{"compound": "Lu6Y6Ni2CuGa3Ge6", "space_group": "P21/m", "method": "DFT (r2SCAN)", "B0 [GPa]": 82}
{"compound": "CdAs2O6", "space_group": "P-31m", "system": "interstitial H", "method": "the study of a defect in DD-RSH-CAM (with r²SCAN+rVV10's lattice and size correction)", "ΔE_form(H_i, q = +1, EF = E_VBM) from DD-RSH-CAM with a H2(g) reservoir [eV]": -3.73}
{"compound": "SnPt5CsTe2", "space_group": "P4/mmm", "method": "DFT (r2SCAN)", "V/N [Å3/atom]": 23.2}
{"compound": "RhLa2O4", "space_group": "I4/mmm", "method": "DFT (r2SCAN)", "magnetic moment per atom [μB/atom]": 0.00}
{"compound": "GaPd2Li", "space_group": "P4/mmm", "method": "DFT (r2SCAN)", "ρ_calc [g/cm3]": 8.82, "decomposition energy (negative if stable) [meV/atom]": 23, "crystal binding energy relative to isolated atoms [eV atom⁻¹]": 3.83, "N(EF) [per eV per atom]": 0.20}
{"compound": "Cd2Cr3IrS8", "space_group": "P4332", "method": "hybrid DFT (HSE06)", "calculated band gap [eV]": 2.11}
{"compound": "Mn16Ca7SiAs16", "space_group": "Cm", "method": "DFT (r2SCAN)", "maximum local magnetic moment [μB]": 4.09, "magnetisation μ0M [T]": 0.00, "energy by which FM order is favored over the best competing order [meV per magnetic atom]": -310}
{"compound": "MnFeVSb2(PO4)6", "space_group": "R3", "method": "r²SCAN+U", "remark": "the magnetic order is undecided", "magnetic moment per atom [μB/atom]": 0.06}